{"formula": "Ti2NbMoCo4Al4", "sg": "Cm", "xc": "DFT (r2SCAN)", "⟨dNN⟩ (Mo site, 12-fold coordination) [angstrom]": 2.755}
{"formula": "MoAu4", "sg": "C2/m", "xc": "DFT (PBEsol)", "⟨dNN⟩ (Mo site, 12-fold coordination) [angstrom]": 2.854}